DFT results

InTe in Fm-3m, Cu substituting for In, 1 in 16 / r2SCAN meta-GGA / density of states within about 0.4 eV of the Fermi level 0.393 states/eV per atom
Ni2CoFe2Mn in No. 99, (110) face, 3.5 Å thick layer / HSEsol / magnetic moment 2.36 μB/atom
LiLa2FeO6 in R-3, Ca substituting for La, 1 in 8 / r2SCAN meta-GGA (remark: not the ground state) / lattice constant a 5.442 Å / lattice constant c 13.03 Å / mean distance from the doped site to its 9 nearest neighbours 2.624 Å / change in volume per atom -0.660 %
Na6H2Cl3F in No. 8 / GGA-PBEsol / transverse speed of sound in a polycrystal 2.626 km/s / elastic Debye temperature 331.9 K
BiSeI in Pnma, (010) surface, 6.3 Å film / r2SCAN meta-GGA / mean distance to the nearest neighbour 2.782 Å / distance between the film's outermost nuclei 4.447 Å / shortest distance between two atoms 2.524 Å
Sc3SiC in No. 221 / DFT-LDA / formation energy -0.78 eV/atom
Ge (germanium) in No. 164, Ir substitutional, on 1 of 36 sublattice sites / BLYP (remark: doubtful: it includes the strain energy of another functional's geometry) / substitution energy 0.40 eV
VMgO2 in No. 141 / HLE17 / calculated widest gap near the Fermi level 2.035 eV / calculated gap between filled and empty levels 2.035 eV
AuRhFe2 in No. 123, neutral Au vacancy, relative to the pure elements, supercell of 32 atoms / TM (remark: doubtful: it includes the strain energy of another functional's geometry) / formation energy 2.43 eV
HfFe2Si2 in No. 57, (010) face, 10.4 Å thick layer / r2SCAN meta-GGA (remark: doubtful) / density of states within about 0.2 eV of the Fermi level 0.445 states/eV per atom / spin polarisation near the Fermi level -26.20 % / largest spin moment on one atom 1.986 μB
Sr2Zn2GeSn in No. 187, (11-20) face, 8.9 Å thick layer / DFT-LDA / calculated band gap 0.22 eV
ZrSc2O in No. 65, (100) face, 4.8 Å thick layer / DFT-LDA / density of states within about 0.2 eV of the Fermi level 1.099 states/eV per atom
PtBi2NiO6 in No. 146 / r2SCAN meta-GGA / largest spin moment on one atom 1.627 μB
CuPd14Pt in No. 38, neutral interstitial O, 48-atom simulation cell / HISS / density of states within about 0.4 eV of the Fermi level 0.956 states/eV per atom
VCa2N3 in No. 36, neutral interstitial vanadium, relative to the pure elements, supercell of 36 atoms / DFT-LDA (remark: doubtful: it includes the strain energy of another functional's geometry) / formation energy 2.51 eV
Sr3Al2O6 (tristrontium aluminate) in No. 139, (101) face, 11.0 Å thick layer / PBEsol+D3(BJ) / electron affinity 2.21 eV